We ran r2SCAN ΔSCF on r2SCAN+rVV10 geometries on a surface O atom (bonded to Si, and to B of the adsorbate; accepting an H bond from O; 0.7 Å below the adsorbate-free surface's top heavy atom) beside reacted BH3 (split into BH2 (on O) and H (on Si)) on amorphous SiO2 with 4.1 OH per nm² (coverage 0.69 per nm²) (remark: its lab check passed, but had no case like this; one small patch, and a learned potential made the glass; the surface is metastable, as it has a lower form; other products may be lower) and found that its O 1s XPS binding energy referred to the vacuum level of the surface before adsorption and calibrated to a single measured peak is 538.89 eV, its O 1s CLS relative to the substrate component is 0.68 eV, its O 1s CLS in the initial-state approximation, relative to the substrate peak is 0.65 eV and its screening component of the substrate-referenced oxygen 1s binding-energy shift is 0.03 eV.